Task: estimate the r2SCAN+rVV10 result for CaMg5Bi4 (P-3m1).
Answer: bismuth 6s occupation number per atom 1.8, VBM-referenced center of mass of the occupied Bi 6s partial DOS -10.88 eV, bismuth 6p occupation number per atom 4.9 and VBM-referenced center of mass of the occupied Bi 6p partial DOS -2.32 eV

Task: estimate the r2SCAN result for La2Rh3IrGa4 (P-4m2).
Answer: lanthanum 5d occupation number per atom 2.0, lanthanum 5d band centre (filled states only, Fermi level at zero) -2.72 eV, lanthanum 4f occupation number per atom 0.2, lanthanum 4f band centre (filled states only, Fermi level at zero) -1.96 eV, rhodium 4d occupation number per atom 8.3 and rhodium 4d band centre (filled states only, Fermi level at zero) -2.53 eV

Q: What does r2SCAN+U give for LiMnF5 (Pmmn)?
A: The manganese 3d occupation number per atom is 4.5, the VBM-referenced center of mass of the occupied Mn 3d partial DOS is -3.70 eV, the fluorine 2p occupation number per atom is 5.6 and the VBM-referenced center of mass of the occupied F 2p partial DOS is -2.01 eV.

Q: What does r2SCAN give for Ni2Pt3Ge (Cmmm)?
A: The germanium 4p occupation number per atom is 2.8 and the germanium 4p band centre (filled states only, Fermi level at zero) is -5.32 eV.

Task: estimate the r2SCAN result for Sc4HfN4 (R-3m).
Answer: scandium 3d occupation number per atom 1.6, scandium 3d band centre (filled states only, Fermi level at zero) -3.17 eV, hafnium 5d occupation number per atom 2.2, hafnium 5d band centre (filled states only, Fermi level at zero) -4.84 eV, nitrogen 2p occupation number per atom 4.2 and nitrogen 2p band centre (filled states only, Fermi level at zero) -4.64 eV

Task: estimate the r2SCAN+rVV10 result for Ca5Ga2Sb6 (Pbam).
Answer: gallium 4s occupation number per atom 1.2, VBM-referenced center of mass of the occupied Ga 4s partial DOS -7.21 eV, gallium 4p occupation number per atom 2.2, antimony 5s occupation number per atom 1.7, VBM-referenced center of mass of the occupied Sb 5s partial DOS -9.26 eV and antimony 5p occupation number per atom 4.2

Task: estimate the r2SCAN result for NbFe6Al6 (Immm).
Answer: niobium 4d occupation number per atom 4.5, niobium 4d band centre (filled states only, Fermi level at zero) -2.27 eV, iron 3d occupation number per atom 6.8, iron 3d band centre (filled states only, Fermi level at zero) -2.50 eV, aluminum 3p occupation number per atom 2.3 and aluminum 3p band centre (filled states only, Fermi level at zero) -3.67 eV

Task: estimate the r2SCAN+rVV10 result for LuOAt (P4/nmm).
Answer: astatine 6p occupation number per atom 5.3 and VBM-referenced center of mass of the occupied At 6p partial DOS -1.98 eV

Q: What does r2SCAN give for ScZr2NbZn8 (R3m)?
A: The zinc 3d occupation number per atom is 9.9 and the zinc 3d band centre (filled states only, Fermi level at zero) is -7.38 eV.

Task: estimate the r2SCAN result for Sr3LaAl3TaO12 (Cmmm).
Answer: tantalum 5d occupation number per atom 2.4, tantalum 5d band centre (filled states only, Fermi level at zero) -4.20 eV, oxygen 2p occupation number per atom 5.1 and oxygen 2p band centre (filled states only, Fermi level at zero) -2.28 eV

Task: estimate the r2SCAN+U+rVV10 result for RbBiMnI6 (P312).
Answer: rubidium 4p occupation number per atom 6.0, VBM-referenced center of mass of the occupied Rb 4p partial DOS -9.91 eV, bismuth 6s occupation number per atom 2.0, VBM-referenced center of mass of the occupied Bi 6s partial DOS -10.01 eV, bismuth 6p occupation number per atom 2.3 and manganese 3d occupation number per atom 5.3

Task: estimate the r2SCAN+rVV10 result for CsK2CdBr5 (I4/mcm).
Answer: bromine 4p occupation number per atom 5.7 and VBM-referenced center of mass of the occupied Br 4p partial DOS -1.52 eV

Task: estimate the r2SCAN+U result for Zn2Cr5(PO4)6 (P-1).
Answer: oxygen 2p occupation number per atom 5.1 and VBM-referenced center of mass of the occupied O 2p partial DOS -5.86 eV

Q: What does r2SCAN+U give for CsIn2MoF8 (P-1)?
A: The molybdenum 4d occupation number per atom is 3.8, the VBM-referenced center of mass of the occupied Mo 4d partial DOS is -2.37 eV, the fluorine 2p occupation number per atom is 5.6 and the VBM-referenced center of mass of the occupied F 2p partial DOS is -3.91 eV.

Q: What does r2SCAN give for Ta2Ni3Pd4 (C2/m)?
A: The tantalum 5d occupation number per atom is 3.9, the tantalum 5d band centre (filled states only, Fermi level at zero) is -3.05 eV, the nickel 3d occupation number per atom is 8.8, the nickel 3d band centre (filled states only, Fermi level at zero) is -1.64 eV, the palladium 4d occupation number per atom is 9.2 and the palladium 4d band centre (filled states only, Fermi level at zero) is -3.69 eV.

Task: estimate the r2SCAN+rVV10 result for C4H7N3O (P21/c).
Answer: nitrogen 2p occupation number per atom 3.4 and VBM-referenced center of mass of the occupied N 2p partial DOS -3.96 eV